r2SCAN run on SnAu (P6_3/mmc, no. 194), structure type NiAs, tensile axis ∥ [0001], other σ_ij = 0 finished: true tensile stress at 1% strain = 1.02 GPa, true tensile stress at 2.5% strain = 2.32 GPa, true tensile stress at 5% strain = 3.71 GPa, true tensile stress at 6.2% strain = 3.96 GPa, true tensile stress at 6.6% strain = 3.97 GPa, true tensile stress at 7.5% strain = 3.91 GPa